Mn at the Σ9 (221)[1-10] symmetric tilt grain boundary in bcc Mo, sitting substitutionally on Mo positions, solute excess counted as 1.12 solute atoms per nm² by DFT (r2SCAN) (remark: the functionals differ on the solute's moment) → Mn impurity moment 2.35 Bohr magnetons